First-principles data

compound	symmetry	system	theory	E_vac − EF [eV]
ErNi2P2	I4/mmm	(103) surface, no spin	r2SCAN	4.1